HSE06 gives La4O4Se2S (Amm2) a theoretical Eg (direct) of 2.53 eV. r2SCAN, averaged at 300 K, over all directions predicts that rutile SnO2 (P42/mnm) has an average hole effective mass of 1.59 m_e. LAK gives Mg2Si (magnesium silicide) (Fm-3m) a theoretical smallest vertical gap minus band gap with the Lebeda–Aschebrock–Kümmel (LAK) functional of 1.92 eV. r2SCANh predicts that ZnAlSbTe (R3m) has a total (electronic + ionic) dielectric constant of 11. r2SCAN+rVV10 gives CaAl2Si2-type BaMg2As2 an atomic volume of 27 Å^3/atom. HSE06 predicts that pyrochlore holmium titanate (remark: 4f levels left out) has a theoretical Eg (direct) of 4.49 eV. a photodiode's simulation (drift-diffusion, with HSE06's gap and AMSET on r2SCAN's bands) predicts that Ac3AlS6 (Cmc2_1) (remark: for evenly absorbed light, since the calculation absorbs none) has a photodetector bandwidth of 6.06 GHz and a photocurrent density at saturation of 2986.6 A/cm². HSE06 gives Cu2MgSiSe3S (Cm) a theoretical electronic band gap of 2.2 eV.